First-principles data

Calculations on CuGa2AsTe2 (No. 119) with r2SCAN+rVV10 yield a heat of formation of -0.34 eV atom⁻¹.
With r2SCAN+rVV10, we obtain for Ca2BiCrO6 (No. 36) a heat of formation of -2.48 eV atom⁻¹.
Calculations on melilite-type Ca2CoSi2O7 with r²SCAN yield a heat of formation of -2.89 eV atom⁻¹.
Calculations on PrMnGe (P4/nmm) with r²SCAN yield a heat of formation of -0.68 eV atom⁻¹.
Calculations on Sr7CaMn4Ge8O4S24 (Cm) with r²SCAN yield a heat of formation of -1.46 eV atom⁻¹.
With r2SCAN+U, we obtain for Ca15Cu16CrO32 (No. 12) a heat of formation of -2.00 eV atom⁻¹.
With r²SCAN, we obtain for Mn4Fe3Al2 (P-1) a heat of formation of -0.08 eV atom⁻¹.
With r²SCAN, we obtain for Na3SrTa4O12 (No. 38) a heat of formation of -2.98 eV atom⁻¹.